Calculations on Hf$_2$TaC$_2$ (space group C2/c) with DFT (r2SCAN) yield an average interband dielectric loss factor ε″ over the 800–2500 nm band of 25.
Calculations on Mg$_3$Ir$_2$Al (space group Fd$\bar{3}$m) with DFT (r2SCAN) yield a cell volume per atom of 16.7 Å3/atom.